Relaxed structures from a DFT study of these cases:
- C on O's site with added H near the interface of amorphous HfO2 on amorphous InGaZn4O7
- C on O's site near the interface of amorphous HfO2 on amorphous InGaZn4O7

They can include metastable forms and reference structures, such as a clean host or a free molecule. Learned potentials proposed many of the starting structures, and made any amorphous part.

A periodic cell (CGa11Hf40In11O156Zn44, charge +4), relaxed in r2SCAN:
263
Lattice="11 0 0 0 11 0 0 0 26.5684" pbc="T T T"
O 4.406 8.622 0.121
O 10.989 7.113 0.51
O 2.975 6.477 0.645
In 1.51 2.493 0.847
O 6.822 8.973 0.849
O 9.751 9.498 0.822
Zn 7.327 7.094 1.03
Zn 0.208 10.766 1.023
O 6.182 5.529 1.294
Zn 2.838 8.375 1.333
Zn 5.914 1.767 1.364
O 1.329 4.458 1.492
In 8.031 10.524 1.509
O 5.162 10.967 1.497
O 1.844 9.928 1.637
Zn 4.427 5.987 1.915
O 10.901 1.535 2.014
Zn 10.246 7.964 2.101
Zn 3.342 0.037 2.173
O 7.801 1.412 2.319
Zn 5.581 9.188 2.407
O 2.646 1.837 2.492
O 8.932 4.056 2.482
O 5.411 3.17 2.588
Zn 6.953 4.261 2.561
Ga 9.333 2.301 2.71
O 8.494 7.231 2.675
O 4.314 7.83 2.793
Zn 1.524 5.151 3.237
O 7.083 9.95 3.544
O 3.486 5.459 3.646
O 0.183 6.535 3.607
Zn 1.011 1.798 3.709
In 3.765 3.174 3.749
In 9.151 5.613 3.86
O 10.267 9.19 3.879
O 4.047 10.607 4.031
Zn 8.255 8.608 4.213
Zn 5.852 0.25 4.37
Ga 3.673 7.184 4.406
O 9.962 1.841 4.483
O 1.761 3.481 4.469
O 7.177 4.807 4.479
Ga 0.446 7.997 4.704
O 2.239 8.385 4.653
Zn 10.129 10.919 4.745
O 5.065 2.11 5.13
O 1.3 0.325 5.157
Ga 2.783 10.094 5.19
Zn 6.451 3.367 5.461
O 8.23 7.173 5.52
O 10.077 4.841 5.633
Zn 6.54 6.219 5.653
O 4.93 7.335 5.783
Zn 9.585 2.99 6.05
Zn 1.106 4.565 5.967
O 9.068 10.434 6.291
O 6.095 10.835 6.375
O 2.307 5.943 6.509
O 0.018 7.931 6.499
Ga 1.221 1.379 6.697
Zn 4.672 1.217 6.804
O 7.816 2.407 6.793
Zn 5.375 9.026 6.775
In 9.529 6.428 6.938
O 3.437 9.746 6.899
Ga 7.744 0.466 6.995
O 0.406 2.972 7.045
O 5.759 4.809 6.958
Zn 4.115 5.859 7.117
O 2.862 1.28 7.535
Zn 10.336 9.503 7.467
O 0.329 0.207 7.842
Zn 1.576 7.227 7.805
In 6.729 3.582 8.411
O 8.229 5.474 8.446
O 0 5.779 8.38
O 6.416 8.288 8.357
O 5.284 2.03 8.512
Ga 2.566 10.429 8.461
O 7.7 0.166 8.806
Zn 0.606 3.966 8.811
O 3.659 6.919 8.807
O 1.438 8.924 8.845
O 9.5 8.09 9.004
Zn 3.339 2.319 9.245
Zn 4.666 8.444 9.448
Ga 0.231 0.983 9.527
In 6.637 6.432 9.531
Zn 5.77 0.514 9.619
O 2.37 3.961 9.648
O 4.175 10.274 9.575
Ga 9.619 6.222 9.7
O 2.004 0.669 9.947
O 10.587 2.66 9.911
In 7.749 9.257 9.899
O 5.433 4.777 9.976
In 3.483 5.525 10.316
O 7.383 2.996 10.391
O 10.095 10.861 10.412
Zn 8.271 1.245 10.468
In 0.077 8.957 10.469
O 5.967 7.919 10.877
O 8.215 6.057 11.021
O 0.959 6.888 11.027
O 4.125 1.995 11.069
C 0.096 5.926 11.058
O 6.899 10.876 11.144
Zn 5.591 3.249 11.352
In 3.339 10.851 11.514
Zn 8.19 4.244 11.601
O 9.074 8.762 11.564
Zn 10.662 2.555 11.826
O 0.286 4.927 11.83
O 1.603 9.614 11.93
O 3.75 6.538 12.201
O 9.033 1.567 12.345
Zn 9.376 10.594 12.292
Zn 2.773 2.372 12.382
Zn 2.321 7.905 12.356
Ga 5.196 7.834 12.649
O 4.657 9.615 12.587
Zn 8.387 7.307 12.653
O 0.985 1.8 12.92
Zn 6.339 10.726 12.993
O 5.227 3.991 13.129
O 3.634 0.837 13.493
O 8.272 4.062 13.479
O 6.615 6.974 13.464
Zn 0.465 5.634 13.71
O 6.511 1.603 13.807
Zn 3.739 5.12 13.785
Zn 1.047 10.807 13.788
O 1.44 7.224 13.863
O 10.219 9.965 13.875
Ga 8.263 2.25 13.963
Zn 6.584 5.035 13.976
O 9.661 6.61 14.005
O 2.887 3.303 14.097
O 7.196 9.547 14.262
Zn 10.769 8.202 14.528
Hf 4.779 2.2 14.673
O 10.829 4.167 14.741
O 4.51 8.107 14.676
Zn 4.051 10.177 14.668
Hf 1.138 2.667 14.954
O 2.159 9.633 14.962
O 9.354 1.463 15.213
O 3.024 5.698 15.445
Hf 8.751 10.265 15.403
Hf 9.225 5.221 15.533
O 1.064 0.839 15.562
O 7.255 5.843 15.648
Hf 2.582 7.668 15.631
Hf 6.504 7.815 15.584
O 4.733 0.669 16.002
O 4.995 3.74 15.981
O 8.12 3.639 16.144
O 8.472 8.298 16.139
O 0.662 7.663 16.253
O 7.503 0.422 16.483
O 10.374 9.855 16.51
O 1.85 3.283 16.714
O 5.336 6.595 16.995
O 5.834 9.117 16.981
Hf 1.367 10.348 16.969
Hf 3.335 4.631 17.174
Hf 8.694 1.989 17.271
O 9.769 5.997 17.256
O 2.907 8.88 17.282
Hf 6.551 4.668 17.401
Hf 10.16 8.015 17.571
Hf 5.84 0.091 17.671
O 10.178 3.479 18.04
O 2.003 0.806 18.093
O 10.214 0.967 18.206
O 2.938 6.309 18.228
O 7.235 2.91 18.34
Hf 4.486 7.939 18.25
Hf 0.877 2.358 18.513
O 4.854 4.268 18.484
O 7.597 5.757 18.721
O 0.324 9.475 18.673
O 7.571 0.406 18.912
O 8.728 8.715 18.893
O 4.817 9.886 19.003
O 2.295 3.875 19.121
O 5.097 1.5 19.193
Hf 9.454 5.058 19.23
O 0.334 6.981 19.328
Hf 9.396 10.619 19.582
O 5.655 7.424 19.839
Hf 4.165 3.244 20.103
Hf 1.818 5.721 20.078
Hf 7.197 2 20.34
Hf 7.66 7.757 20.319
O 8.614 3.642 20.419
Hf 1.094 8.798 20.401
O 0.625 2.031 20.494
O 2.404 10.355 20.519
O 2.803 7.596 20.563
Hf 4.357 10.996 20.56
O 10.935 4.705 20.693
O 9 1.149 20.823
O 8.977 6.433 20.882
O 5.877 3.438 21.089
O 10.891 10.378 21.062
O 3.327 1.702 21.175
O 3.534 4.988 21.156
O 8.358 9.549 21.262
O 6.177 0.525 21.409
Hf 10.019 2.749 21.593
Hf 4.687 7.423 21.679
Hf 1.581 0.736 21.825
O 4.693 9.479 21.906
O 10.942 8.013 22.058
O 6.707 8.025 22.16
O 1.399 5.977 22.273
Hf 10.201 5.925 22.457
O 7.828 2.532 22.647
O 5.726 5.909 22.627
Hf 6.569 10.071 22.743
Hf 9.873 9.888 22.842
O 10.838 1.18 22.934
O 1.713 3.283 22.951
Hf 6.537 4.096 22.95
O 1.679 9.725 22.953
Hf 2.944 4.703 23.124
O 10.287 3.974 23.198
O 3.545 7.286 23.343
O 8.26 5.511 23.377
Hf 1.516 7.726 23.469
O 4.616 3.506 23.613
O 8.276 10.903 23.56
O 2.374 1.019 23.75
O 8.821 8.289 23.771
Hf 7.106 7.084 24.078
O 5.715 0.589 24.207
O 10.938 6.714 24.44
Hf 0.538 2.49 24.493
O 6.022 8.884 24.495
Hf 7.758 1.542 24.637
O 10.813 9.651 24.689
Hf 4.058 1.905 24.829
O 2.448 5.697 24.847
O 7.193 3.61 24.942
Zn 9.139 4.175 24.905
Hf 1.855 10.448 24.945
O 9.545 2.105 25.095
O 5.602 6.123 25.242
O 2.161 8.438 25.281
Hf 3.92 7.175 25.44
O 2.395 2.929 25.581
Hf 9.855 8.087 25.608
O 10.977 4.111 25.743
O 3.653 0.042 25.754
O 8.213 6.955 25.87
O 0.837 0.87 26.034
Hf 5.548 10.199 26.03
Zn 5.9 4.407 26.22
O 7.253 0.44 26.31
O 5.114 2.616 26.352
Hf 1.113 5.613 26.411

A periodic cell (CGa11Hf40In11O156Zn44, charge +4), relaxed in r2SCAN:
263
Lattice="11 0 0 0 11 0 0 0 26.5684" pbc="T T T"
O 4.444 8.598 0.065
O 2.984 6.466 0.611
O 10.993 7.12 0.554
In 1.562 2.501 0.82
O 6.839 8.989 0.858
O 9.754 9.509 0.863
Zn 0.2 10.792 1.027
Zn 7.346 7.111 1.069
O 6.197 5.542 1.297
Zn 2.846 8.385 1.253
Zn 5.904 1.786 1.403
O 1.371 4.466 1.429
In 8.036 10.55 1.537
O 5.183 10.974 1.512
O 1.861 9.941 1.562
Zn 4.427 5.976 1.894
O 10.898 1.569 2.004
Zn 3.353 0.018 2.172
Zn 10.212 7.969 2.15
O 7.807 1.453 2.312
Zn 5.614 9.202 2.419
O 2.657 1.824 2.475
O 5.39 3.228 2.581
O 8.934 4.099 2.579
Zn 6.956 4.294 2.602
Ga 9.337 2.338 2.745
O 8.464 7.266 2.736
O 4.329 7.849 2.724
Zn 1.501 5.207 3.146
O 3.445 5.504 3.634
O 7.081 9.979 3.571
Zn 1.002 1.782 3.684
In 3.737 3.207 3.727
O 0.149 6.506 3.677
O 10.265 9.187 3.913
In 9.063 5.67 3.985
O 4.013 10.536 4.041
Ga 3.714 7.242 4.335
Zn 8.235 8.656 4.337
Zn 5.804 0.237 4.385
O 1.719 3.509 4.368
O 9.965 1.859 4.519
O 7.107 4.826 4.524
O 2.221 8.341 4.674
Ga 0.413 7.982 4.761
Zn 10.106 10.927 4.786
O 5.007 2.071 5.075
O 1.27 0.322 5.165
Ga 2.735 10.07 5.211
Zn 6.376 3.351 5.446
O 8.166 7.184 5.595
Zn 0.948 4.618 5.744
O 9.975 4.921 5.762
Zn 6.502 6.161 5.837
O 4.84 7.3 5.811
Zn 9.545 3.03 6.107
O 8.989 10.348 6.263
O 6.036 10.838 6.397
O 0.015 7.958 6.554
Ga 1.159 1.442 6.662
Zn 4.627 1.248 6.778
O 7.766 2.385 6.757
Zn 5.303 9.018 6.755
O 5.498 4.693 6.874
O 2.057 5.704 6.879
O 3.361 9.692 6.924
Ga 7.721 0.458 6.976
O 0.447 3.08 7.005
Zn 3.947 5.823 7.106
In 9.424 6.524 7.139
O 2.802 1.244 7.503
Zn 10.331 9.569 7.543
O 10.982 0.523 7.786
Zn 1.503 7.376 7.924
O 7.915 5.366 8.156
O 6.327 8.297 8.325
In 6.667 3.624 8.375
Zn 1.096 4.45 8.405
O 5.23 2.061 8.486
Ga 2.568 10.494 8.468
O 10.941 6.006 8.6
O 7.685 0.21 8.803
O 3.457 7.033 8.809
O 1.17 9.237 8.813
O 9.292 8.154 8.875
Zn 3.344 2.337 9.258
Ga 0.244 1.269 9.422
Zn 4.651 8.422 9.431
O 2.588 4.064 9.546
Zn 5.721 0.573 9.575
In 6.882 6.457 9.555
O 4.122 10.274 9.582
O 10.972 3.154 9.768
In 7.607 9.321 9.782
O 1.96 0.802 9.913
O 5.582 4.846 10.023
Ga 10.095 6.764 10.032
In 3.658 5.597 10.3
O 7.424 2.985 10.419
O 10.143 0.423 10.615
Zn 8.174 1.194 10.631
In 0.061 9.473 10.691
O 8.588 6.072 10.925
O 5.964 7.854 10.852
C 10.814 3.515 11.021
O 4.117 2.025 11.103
O 0.369 7.444 11.139
O 6.714 10.917 11.122
O 0.22 4.668 11.347
Zn 5.635 3.272 11.388
O 8.939 8.928 11.41
Zn 8.435 4.207 11.529
In 3.409 10.895 11.531
O 1.709 9.744 12.005
Zn 10.396 1.947 12.188
O 3.675 6.611 12.163
Zn 2.044 7.827 12.17
Zn 2.76 2.345 12.449
Zn 8.361 7.381 12.534
Ga 5.15 7.853 12.641
O 4.691 9.638 12.62
O 8.704 1.296 12.678
Zn 8.768 10.342 12.67
Zn 6.19 10.943 13.037
O 1.027 1.614 13.055
O 5.11 4.049 13.124
Zn 0.221 5.579 13.158
O 8.225 4.059 13.424
O 6.636 7.035 13.416
O 3.723 0.849 13.51
Zn 3.59 5.135 13.761
O 9.596 6.579 13.839
O 1.429 6.99 13.765
Zn 1.044 10.745 13.826
Zn 6.545 5.063 13.85
O 10.258 9.846 13.89
O 6.418 1.725 13.967
O 2.784 3.3 14.138
O 7.395 9.748 14.055
Ga 8.174 2.314 14.249
Zn 10.78 8.056 14.44
O 10.827 4.178 14.522
O 4.55 8.08 14.67
Zn 4.038 10.168 14.669
Hf 4.683 2.246 14.775
O 2.17 9.587 14.926
Hf 1.021 2.618 15.004
O 9.535 1.512 15.312
Hf 9.208 5.152 15.343
O 3.111 5.701 15.514
Hf 2.554 7.628 15.513
Hf 8.853 10.242 15.474
O 7.227 5.776 15.576
Hf 6.501 7.744 15.582
O 1.123 0.788 15.67
O 8.111 3.521 16.013
O 4.694 0.664 16.058
O 4.981 3.75 16.077
O 8.459 8.288 16.057
O 0.652 7.622 16.177
O 7.546 0.448 16.434
O 10.403 9.805 16.639
O 1.841 3.261 16.725
O 5.878 9.133 16.935
O 5.442 6.612 17.018
Hf 1.408 10.269 17.007
O 9.694 5.905 17.08
Hf 3.333 4.622 17.223
O 2.942 8.786 17.198
Hf 8.766 1.965 17.334
Hf 6.588 4.691 17.403
Hf 5.874 0.095 17.637
Hf 10.203 7.876 17.569
O 10.22 3.427 18.038
O 2.055 0.705 18.173
Hf 4.516 7.947 18.212
O 10.283 0.901 18.256
O 7.322 2.99 18.34
O 2.99 6.293 18.327
Hf 0.933 2.28 18.51
O 4.908 4.329 18.515
O 7.667 5.825 18.732
O 0.489 9.23 18.713
O 7.638 0.467 18.861
O 8.776 8.674 18.874
O 4.812 9.904 18.965
O 2.328 3.845 19.124
O 0.157 6.612 19.119
O 5.172 1.523 19.182
Hf 9.548 5.066 19.183
Hf 9.389 10.583 19.615
O 5.64 7.42 19.831
Hf 4.22 3.266 20.105
Hf 1.795 5.672 20.096
Hf 7.246 2.041 20.344
Hf 7.681 7.678 20.268
O 8.666 3.652 20.432
O 0.652 2.031 20.492
Hf 1.196 8.907 20.531
Hf 4.431 0.026 20.555
O 2.47 10.411 20.628
O 2.736 7.548 20.657
O 9.021 1.151 20.828
O 10.951 4.656 20.751
O 8.99 6.395 20.914
O 5.921 3.463 21.097
O 10.9 10.41 21.062
O 3.402 1.731 21.171
O 3.502 4.917 21.208
O 8.374 9.53 21.245
O 6.241 0.528 21.396
Hf 10.05 2.757 21.594
Hf 4.718 7.402 21.689
Hf 1.632 0.841 21.877
O 4.769 9.469 21.858
O 10.987 7.951 22.035
O 6.755 7.979 22.137
O 1.401 5.887 22.323
Hf 10.193 5.903 22.481
O 5.739 5.899 22.626
O 7.836 2.536 22.657
Hf 6.657 10.024 22.684
O 1.653 3.088 22.859
Hf 9.957 9.882 22.881
O 10.855 1.136 22.981
Hf 6.535 4.09 22.982
O 1.574 9.679 22.964
Hf 2.863 4.539 23.134
O 10.288 3.949 23.236
O 8.272 5.489 23.423
O 3.599 7.384 23.367
Hf 1.556 7.655 23.473
O 8.325 10.89 23.543
O 4.606 3.471 23.605
O 2.51 0.909 23.741
O 8.887 8.266 23.765
Hf 7.146 7.092 24.09
O 5.741 0.605 24.218
Hf 0.471 2.473 24.533
O 10.966 6.71 24.487
O 6.115 8.91 24.469
Hf 7.76 1.511 24.626
Hf 4.099 1.861 24.844
O 2.455 5.694 24.787
O 10.797 9.703 24.77
Zn 9.115 4.172 24.935
O 7.181 3.575 24.965
Hf 1.874 10.418 24.965
O 9.532 2.093 25.152
O 5.642 6.105 25.231
O 2.147 8.408 25.297
Hf 3.954 7.137 25.418
O 2.38 2.948 25.483
Hf 9.877 8.104 25.649
O 3.676 0.025 25.799
O 10.958 4.126 25.752
O 8.224 6.991 25.895
O 0.871 0.887 26.032
Hf 5.586 10.188 26.026
O 7.279 0.427 26.307
Zn 5.914 4.394 26.252
O 5.082 2.624 26.392
Hf 1.107 5.645 26.367

A periodic cell (CGa11Hf40In11O156Zn44, charge +4), relaxed in r2SCAN:
263
Lattice="11 0 0 0 11 0 0 0 26.5684" pbc="T T T"
O 4.452 8.53 0.096
O 0.011 7.08 0.525
O 3.019 6.397 0.595
In 1.407 2.518 0.834
O 9.742 9.452 0.826
O 6.799 8.935 0.917
Zn 0.135 10.777 1.015
Zn 7.355 7.075 1.076
O 1.912 9.956 1.155
O 6.181 5.521 1.269
Zn 2.862 8.323 1.284
Zn 5.89 1.776 1.457
O 1.324 4.477 1.481
O 5.185 10.955 1.476
In 8.022 10.48 1.566
Zn 4.423 5.937 1.944
Zn 3.309 0.051 2.03
O 10.819 1.526 2.017
Zn 10.195 7.901 2.15
O 7.773 1.422 2.262
O 2.56 1.813 2.457
Zn 5.551 9.163 2.474
O 5.324 3.246 2.563
O 8.891 4.098 2.604
Zn 6.911 4.311 2.622
O 8.439 7.259 2.737
Ga 9.268 2.333 2.764
O 4.233 7.824 2.767
Zn 1.434 5.193 3.228
O 3.411 5.479 3.633
O 0.1 6.544 3.637
O 7.029 9.97 3.568
Zn 0.933 1.821 3.725
In 3.651 3.2 3.709
O 10.258 9.203 3.877
O 3.941 10.572 3.896
In 9.018 5.692 4.028
Zn 5.736 0.237 4.356
O 1.654 3.52 4.42
Ga 3.6 7.206 4.411
Zn 8.228 8.718 4.414
O 9.905 1.879 4.524
O 7.067 4.829 4.533
O 2.162 8.427 4.641
Zn 10.104 10.937 4.749
Ga 0.376 7.978 4.776
O 4.908 2.042 5.028
Ga 2.699 10.148 5.125
O 1.203 0.367 5.214
Zn 6.272 3.338 5.386
O 8.129 7.199 5.598
O 9.947 4.979 5.815
O 4.849 7.365 5.789
Zn 0.966 4.62 5.915
Zn 6.478 6.162 5.882
Zn 9.467 3.097 6.099
O 8.904 10.332 6.144
O 2.1 6.051 6.398
O 6.048 10.882 6.356
O 10.909 7.964 6.543
Zn 4.467 1.189 6.704
O 7.689 2.432 6.682
Zn 5.372 9.051 6.709
Ga 0.971 1.433 6.766
O 5.364 4.666 6.759
O 3.513 9.975 6.788
Ga 7.728 0.525 6.886
Zn 3.885 5.855 7.028
O 0.322 3.112 7.05
In 9.347 6.553 7.208
Zn 10.246 9.589 7.5
O 2.639 1.322 7.566
O 10.752 0.501 7.821
Zn 1.434 7.303 7.822
O 7.687 5.511 8.097
In 6.498 3.68 8.288
O 5.041 2.104 8.364
O 6.265 8.355 8.39
Ga 2.607 10.569 8.374
O 1.354 9.203 8.613
O 7.694 0.291 8.738
O 3.338 6.972 8.692
O 9.248 8.282 8.746
Zn 0.469 4.204 8.829
O 10.875 6.092 8.785
Zn 5.726 0.607 9.273
Zn 3.203 2.369 9.258
Zn 4.503 8.388 9.307
Ga 10.874 1.258 9.518
O 4.113 10.303 9.521
O 2.278 4.025 9.55
In 6.804 6.419 9.738
In 7.621 9.396 9.676
O 10.322 2.954 9.791
O 1.64 0.682 9.916
O 5.372 4.848 9.928
Ga 9.918 7.12 10.133
O 7.194 3.005 10.197
In 3.448 5.563 10.207
In 0.846 9.771 10.571
Zn 7.983 1.272 10.65
O 10.03 10.994 10.703
O 8.651 5.797 10.849
O 5.529 7.675 10.835
Zn 8.934 3.837 10.914
O 6.506 10.961 10.98
O 4.016 1.966 11.084
O 0.239 7.862 11.213
Zn 5.58 3.347 11.309
O 8.438 8.261 11.272
In 4.099 10.826 11.624
C 10.866 4.548 12.115
O 0.953 4.859 12.077
O 3.446 6.425 12.127
O 2.332 9.662 12.069
O 8.827 2.292 12.173
Zn 2.576 2.176 12.336
Zn 1.904 7.69 12.311
Zn 9.441 9.317 12.386
Zn 10.146 0.933 12.52
Ga 5.039 7.684 12.617
Zn 8.306 6.629 12.666
O 0.89 1.523 12.995
O 5.221 9.607 12.956
Zn 6.667 10.925 13.008
O 5.034 3.994 13.073
O 8.526 10.839 13.283
O 6.525 6.872 13.47
O 3.742 0.779 13.624
Zn 3.434 5.069 13.622
O 10.736 9.793 13.689
O 6.499 1.769 13.845
O 8.058 4.414 13.796
Zn 1.558 10.61 13.8
Ga 8.213 2.555 13.941
O 2.653 3.215 14.031
O 1.55 7.247 14.085
Zn 6.245 5.008 14.236
O 9.547 6.725 14.172
O 4.367 7.712 14.416
Hf 4.719 2.368 14.589
Zn 10.869 8.08 14.667
Zn 4.266 10.198 14.73
Hf 0.824 2.482 14.9
O 9.605 1.786 15.037
O 10.768 4.243 14.962
Zn 0.986 5.638 15.097
O 7.928 8.881 15.137
Hf 9.101 10.431 15.217
O 2.444 9.613 15.296
Hf 6.232 7.848 15.427
Hf 9.057 5.271 15.469
O 2.913 5.539 15.478
O 0.961 0.659 15.568
O 5.088 4.086 15.845
Hf 2.835 7.648 15.824
O 7.117 6.056 16.003
O 5.564 9.707 16.069
O 7.737 0.484 16.299
O 4.88 1.37 16.287
O 8.021 3.595 16.269
O 10.456 9.291 16.333
O 0.866 7.095 16.44
O 1.774 3.149 16.649
O 4.793 7.213 16.886
Hf 3.31 4.43 17.148
Hf 1.308 10.344 17.068
Hf 5.969 0.184 17.424
Hf 8.806 1.975 17.353
O 9.629 5.884 17.385
Hf 6.606 4.593 17.471
O 2.598 8.769 17.645
Hf 10.485 7.676 17.791
O 10.436 0.748 17.892
O 2.205 0.722 18.092
O 10.218 3.289 18.227
O 2.908 6.053 18.28
O 4.899 4.118 18.412
Hf 1.007 2.234 18.462
O 7.624 3.162 18.638
Hf 4.11 7.869 18.623
O 8.736 8.574 18.635
O 7.785 0.558 18.736
O 5.016 9.807 18.715
O 0.253 9.448 18.767
O 7.462 5.799 18.862
O 2.399 3.685 19.095
O 5.298 1.47 19.176
Hf 9.175 4.75 19.33
O 0.56 7.007 19.409
Hf 9.5 10.483 19.523
O 5.679 7.412 19.844
Hf 4.268 3.103 20.1
Hf 1.875 5.525 20.099
Hf 7.735 7.663 20.174
O 0.881 1.87 20.443
Hf 1.206 8.743 20.446
O 2.571 10.227 20.438
Hf 4.522 10.881 20.368
Hf 7.321 1.928 20.476
O 2.987 7.488 20.478
O 10.999 4.591 20.565
O 9.224 1.171 20.678
O 9.089 6.364 20.798
O 8.642 3.64 20.906
O 8.659 9.384 21.046
O 5.95 3.396 21.075
O 3.584 4.841 21.136
O 0.048 10.332 21.088
O 6.351 0.287 21.245
O 3.536 1.516 21.187
Hf 10.357 2.667 21.535
Hf 4.844 7.375 21.721
O 4.726 9.435 21.847
Hf 1.769 0.57 21.867
O 0.049 7.933 22.067
O 6.838 8.048 22.117
O 1.456 5.881 22.236
Hf 10.235 5.855 22.453
O 5.885 5.861 22.578
O 7.573 2.221 22.69
Hf 9.944 9.762 22.8
Hf 6.479 10.049 22.833
O 10.973 1.137 22.868
O 1.81 3.163 22.874
Hf 6.64 4.005 22.966
O 1.833 9.619 22.959
Hf 3.015 4.611 23.111
O 10.411 3.901 23.166
O 3.615 7.175 23.309
O 8.359 5.415 23.399
Hf 1.595 7.625 23.494
O 8.312 10.747 23.472
O 4.697 3.454 23.619
O 8.953 8.14 23.709
O 2.399 0.921 23.828
Hf 7.203 7.027 24.042
O 5.741 0.455 24.192
Hf 0.641 2.384 24.465
O 0.001 6.618 24.465
O 6.018 8.751 24.492
Hf 7.823 1.417 24.626
O 10.884 9.585 24.667
O 2.49 5.627 24.803
Hf 4.104 1.867 24.871
O 7.319 3.513 24.945
Zn 9.253 4.051 24.894
O 9.63 1.992 24.98
Hf 1.924 10.355 25.097
O 5.684 6.003 25.173
O 2.221 8.318 25.29
Hf 4.017 7.071 25.421
O 2.476 2.875 25.59
Hf 9.909 8.046 25.628
O 3.738 0.007 25.779
O 0.065 3.996 25.758
O 8.221 7.001 25.878
O 0.849 0.859 26.028
Hf 5.602 10.109 26.077
O 7.357 0.264 26.247
Zn 6.013 4.345 26.226
O 5.247 2.535 26.332
Hf 1.15 5.601 26.38
